DFT results

With r2SCAN+rVV10, we obtain for CuPdP (P4/nmm) an electronic DOS in a window of about ±0.2 eV centered on the Fermi energy of 0.523 states/eV per atom.
With HISS, we obtain for TaNiCu$_4$ (F-43m) an electronic DOS in a window of about ±0.2 eV centered on the Fermi energy of 0.413 states/eV per atom.
With DFT-LDA, we obtain for Y$_3$MoRu$_4$ (P4/mmm) an electronic DOS in a window of about ±0.2 eV centered on the Fermi energy of 0.560 states/eV per atom.
Calculations on FeRh$_3$Al$_2$ (P4/mmm) (ε_[100] = -1.5%, uniaxial) with HSE yield an electronic DOS in a window of about ±0.2 eV centered on the Fermi energy of 0.197 states/eV per atom, a spin polarization around the Fermi energy of -17.10 %, a highest spin magnetic moment among all atomic sites of 3.673 μB, a strain energy per atom of -1.875 meV atom⁻¹ and a longitudinal stress in uniaxial tension (+) or compression (−) of -3.027 GPa.